DFT results

crystal & space group & system & lab value & functional & remark & result \\
\hline
Sn3PtS7Te & R3m & +3% uniaxial strain along [0001] & - & DFT-r2SCAN & - & direction-averaged hole mass m$_{h}$ (harmonic mean) 0.893 m_e; E$_{strained}$ − E$_{unstrained}$ 6.453 meV/atom; uniaxial stress (+ tensile, − compressive) 2.884 GPa \\
Ba2Bi2O5 & P21/c & +1.5% uniaxial strain along [010], other dimensions held & - & DFT-PBEsol & - & direction-averaged hole mass m$_{h}$ (harmonic mean) 1.377 m_e; E$_{strained}$ − E$_{unstrained}$ 1.267 meV/atom; uniaxial stress (+ tensile, − compressive) 1.772 GPa \\
BaPbHgO2Cl2 & Cm & on the lattice of BaPbHgO2Br2 & - & vdW-DF-C09 & - & direction-averaged hole mass m$_{h}$ (harmonic mean) 2.478 m_e \\
CuAu-ordered GaCuS$_{2}$ & - & - & GaCuS2 (chalcopyrite, I-42d): hole mass = 0.69 m_e & r2SCAN+rVV10 & - & direction-averaged hole mass m$_{h}$ (harmonic mean) 0.424 m_e \\
BeHgGe2P4 & I-4 & - & - & DFT-PBEsol & - & direction-averaged hole mass m$_{h}$ (harmonic mean) 0.191 m_e \\
Xe & Im-3m & - & - & rVV10 & doubtful & direction-averaged hole mass m$_{h}$ (harmonic mean) 1.183 m_e \\
rocksaline WMgN$_{2}$ & - & +2% biaxial strain in the (0001) plane, other dimensions held & - & DFT-PBEsol & - & direction-averaged hole mass m$_{h}$ (harmonic mean) 0.359 m_e; E$_{strained}$ − E$_{unstrained}$ 16.87 meV/atom; direction-averaged in-plane stress σ$_{ip}$ (positive for tension) 14.21 GPa \\
TaTlF$_{6}$ & R$\bar{3}$m, #166 & - & - & DFT-r2SCAN & - & direction-averaged hole mass m$_{h}$ (harmonic mean) 1.476 m_e; median photon energy of the optical transitions 8.798 eV \\
MnLaSbO$_{6}$ & P312, #149 & at 6 GPa & - & DFT-PBEsol & doubtful & direction-averaged hole mass m$_{h}$ (harmonic mean) 3.361 m_e \\
LaCuO2 & P63/mmc & - & - & TASK & doubtful & direction-averaged hole mass m$_{h}$ (harmonic mean) 3.139 m_e \\
MgAg2SiTe4 & I-42m & -1.5% uniaxial strain along [110] & - & DFT-PBEsol & - & direction-averaged hole mass m$_{h}$ (harmonic mean) 0.200 m_e; E$_{strained}$ − E$_{unstrained}$ 0.878 meV/atom; uniaxial stress (+ tensile, − compressive) -0.608 GPa \\
SrSe$_{4}$ & C2/c, #15 & - & - & DFT-PBEsol & - & direction-averaged hole mass m$_{h}$ (harmonic mean) 0.565 m_e \\